zincblende GaP, pair made of Cd replacing Ga and interstitial H (Cd_Ga–H_i), charge -1, spin 1/2, about C3v symmetry, nucleus: P with 1 H at 1.51 Å, 3 Ga at 2.35 to 2.36 Å and 1 Cd at 2.68 Å, 1.51 Å from the atom with the most spin by r2SCAN on HSE06 geometries (remark: this charge is never the stable one; the isotropic part lacks core polarization) -> isotropic ³¹P hyperfine coupling constant -64.2 MHz, axial hyperfine parameter b of phosphorus-31 (with A∥ = a + 2b) 10.7 MHz
zinc-blende InP [F-43m], N on P's site next to a vacancy of P, charge 0, spin 1/2, about C1 symmetry, nucleus: P with 4 In at 2.54 to 2.58 Å, 6.64 Å from the atom with the most spin by r2SCAN on HSE06 geometries (remark: this charge is never the stable one; the isotropic part lacks core polarization) -> isotropic ³¹P hyperfine coupling constant 76.2 MHz, axial hyperfine parameter b of phosphorus-31 (with A∥ = a + 2b) 7.59 MHz